Simulation summary

ωB97M-V//r²SCAN+rVV10 run on acetic acid adsorbed on Si0.5Ge0.5(100)-(2×1), with one Cl on each dimer atom, molecular adsorption, coverage 0.82 nm⁻² (remark: not checked against measurements; one random arrangement of the alloy) finished: E_slab+ads − E_slab − E_ads,free = -0.54 eV
r²SCAN+rVV10//rev-vdW-DF2 run on HCHO on the (10-15) surface of ruthenium (remark: the same calculation in rev-vdW-DF2 missed its lab check) finished: chemisorption or physisorption energy (negative if bound) = -2.06 eV, formation energy w.r.t. CH4(g) + H2O(g) + H2(g) = 0.55 eV